We ran ωB97X-D3(BJ) on the transition state of the gas-phase oxidative addition Ru(acac)2(CO) + N2H4 → Ru(acac)2(NH2)2(CO) (singlet path, step 2 of 2; acac: acetylacetonate) (remark: spin-contaminated) and found that its interatomic distance for the N–N bond that undergoes cleavage is 1.99 Å, its Mayer BO for the N-N bond that undergoes cleavage is 0.52, its Ru···N separation for the shorter bond made in the reaction is 1.89 Å, its Ru–N bond order (Mayer) for the shorter of the bonds formed in the reaction is 1.06, its bond distance d_Ru–N of the longer bond created by the reaction is 2.12 Å and its Mayer bond order of the longer Ru-N bond formed in the reaction is 0.63.